DFT results

ClHNiO (Cm), ↑↑↓ spin order | M06-SX | calculated band gap: 5.42 eV
CoNi₂PdSi₄ (Pm), biaxially strained by -1.5% in the (001) plane | LAK | density of states within about 0.2 eV of the Fermi energy: 0.243 states/eV per atom
Cd₄CsO₂Rb₃Se₄ (P1) | r2SCAN meta-GGA | volume: 28.1 A^3/atom
As₄TiZr₃ (P3m1) | vdW-DF3-opt1 | formation energy from the elements: -1.14 eV/atom
Hf₄O₄Ti₃Zr (Cm), biaxially strained by +1.6% in the (010) plane | r2SCAN meta-GGA | volume: 14.5 A^3/atom
CdCr₂O₆Sn (R3) | PBEsol+SOC | maximum spin magnetic moment on a single atom: 2.807 μ_B | largest magnitude of the atomic orbital moment μL: 0.034 μ_B
BeMnSe₂ (I4̄2d) | r2SCAN meta-GGA | D_calc: 4.439 g/cc | avg. NN distance rNN: 2.321 Å | a-axis lattice constant: 5.586 Å | unit cell dimension c: 10.64 Å | average nearest-neighbor distance at the 4-coordinate Se site: 2.389 Å
Bi₂GeSe₄ (R3̄m), biaxially strained by -1.6% in the (0001) plane | DFT (PBEsol) | a-axis lattice constant: 3.797 Å | unit cell dimension c: 40.94 Å | D_calc: 7.858 g/cc | avg. NN distance rNN: 2.767 Å | shortest Se–neighbor distance in the first coordination shell: 2.652 Å | longest Se bond length in the first coordination shell: 3.017 Å
HfSe3 (P21/m), -0.75% uniaxial strain along [010] | HSE06+D3 | calculated band gap: 0.95 eV; vs observed: unstrained HfSe3 (ZrSe3 type, P21/m): optical gap = 1.02 eV (diffuse reflectance spectroscopy)
CGe₄Sn (Cm) | DFT (PBEsol) | formation energy from the elements: 0.37 eV/atom
CdHg₄Se₄Te (Imm2) | HSEsol | calculated band gap: 0.00 eV
silver(I) perrhenate (AgReO₄) (I4₁cd) | HSE06 hybrid DFT (remark: doubtful: it relaxed to a cell whose proportions differ from the given one's by over 8%) | c13: 28.02 GPa | c33: 64.62 GPa | c44: 6.70 GPa | Voigt-Reuss-Hill Poisson ratio ν_VRH: 0.384 | longitudinal sound velocity vl (polycrystalline): 2.359 km/s | transverse sound velocity vt of the polycrystalline aggregate: 1.024 km/s
AgCo₆Cu (C2/m) | HSE06 hybrid DFT (remark: doubtful: the cell isn't fully relaxed) | calculated band gap: 0.00 eV
GeO₄Sn₃ (P2/c) | MACE-MPA-0 (machine-learned potential) | volume: 17.8 A^3/atom
Mg3PdAu5Zn3 (Imm2), +1.5% uniaxial strain along [100], other dimensions held | HSE06 hybrid DFT | density of states within about 0.4 eV of the Fermi energy: 0.228 states/eV per atom | energy relative to the unstrained structure: 1.984 meV per atom | applied uniaxial stress (σ > 0 for tension): 2.415 GPa
CMoPbTi (P6₃mc) | HSE06 hybrid DFT (remark: without LO-TO splitting) | highest Γ-point phonon frequency: 675 cm-1